Simulation summary

* oxygen vacancy (V_O) close to the interface between amorphous Al2O3 and amorphous In3GaZn2O8, in the amorphous In3GaZn2O8, 1.3 Å away from interface 1: TASK (remark: one site in one model; shallow levels aren't counted; a nearby site is lower; a lower state of another sort isn't counted; a lower structure may be missing) stable charge state at the VBM of amorphous In3GaZn2O8 2 e, defect charge state with the Fermi level at the conduction band edge of amorphous In3GaZn2O8 0.00 e